Simulation summary

compound, system, functional, remark, shortest B-Cu distance from the solute [Å], shortest B-Al distance from the solute [Å], Voronoi volume of the B solute [Å³]
interstitial B at the metastable form of the coincidence interface of Al-terminated θ-CuAl2(001) with N-terminated WC-type TaN(0001), "most stable site, one solute atom per 1.08 nm², matched at 3:15 surface cells, rotated by 15°, TaN strained by 0.1% and -3.7%", DFT (r2SCAN), "an idealized interface, with no sites tried inside the TaN; the clean interface may be only metastable; a lower structure may exist", 2.08, 2.10, 10.3